Formula	Case	Method	Result
HfW$_{2}$S$_{3}$Se$_{3}$	two-dimensional (2D) nanosheet	HSE06@PBE	theoretical lowest direct bandgap 1.006 eV
defect pyrochlore CsW$_{2}$O$_{6}$	(001)-plane biaxial strain: +2%, cell clamped out of plane	PBEsol	average distance from each atom to its closest neighbor 2.091 Å; shortest O–neighbor distance in the first coordination shell 1.939 Å; longest O–neighbour distance in the first coordination sphere 1.955 Å